First-principles data

According to r²SCAN, TaFeCoBe (F-43m, cubic) has a magnetic moment per atom of 0.00 μB/atom.
At the optB86b-vdW level, RuBi2Sb2I2 (Cm) shows a magnetic moment per atom of 0.00 μB/atom.
According to r²SCAN, PdAgAu (I4_1/amd, tetragonal) has a magnetic moment per atom of 0.00 μB/atom.
At the PBEsol level, TiNb3C3 (Pm-3m) shows a magnetic moment per atom of 0.00 μB/atom.